Simulation summary

According to r²SCAN, Si<sub>2</sub>GeN<sub>4</sub> [P1] ([010] axis strained uniaxially by +0.5%) has an ε(0) of 8.1.